GGA-PBEsol run on Hg2 S1 Te2 Zn1(010) surface (Imm2), t_film = 6.6 Å finished: mean nearest-neighbour (NN) spacing = 2.575 Å, vertical distance between the film's topmost and bottommost nuclei = 4.989 Å, min. internuclear distance = 2.379 Å
GGA-PBE run on ordered Hf₀.₈Zr₀.₂C(110) surface (C2/m), t_film = 12.3 Å finished: density of states within about 0.2 eV of the Fermi energy = 0.188 states/eV per atom
SevenNet-l3i5 (machine-learned potential) run on Cu2InAlO4 (P-3m1), neutral O vacancy (next to 1 Cu), 32-atom cell, from the pure elements finished: defect formation enthalpy ΔHf = 3.8 eV
MACE-MPA-0 (machine-learned potential) run on B1 Ga1 O2 S1(010) surface (Ima2), t_film = 18.0 Å finished: E_surf = 0.3 J/m^2
GGA-PBE run on AgTaS3 (Cmcm), (110) surface, 6.6 Å film finished: E_vac − E_CBM = 5.0 eV
vdW-DF-cx run on copper monoxide (CuO) (P4₂/mmc), (101)-oriented surface, t_film = 12.6 Å finished: density of states within about 0.2 eV of the Fermi energy = 0.597 states/eV per atom
HSE06@PBE run on ordered W₀.₅Mo₀.₅S₁.₅Se₀.₅ (Cm), nanosheet, 1 monolayer (remark: doubtful) finished: E_vac − E_CBM = 3.7 eV
PBE+D3(BJ) run on ordered W₀.₂₅Mo₀.₇₅S₀.₅Se₁.₅ (Cm), Bi replacing Mo (Bi_Mo) (site 1 of 3), 1 in every 6 substituted finished: substitution energy = 5.4 eV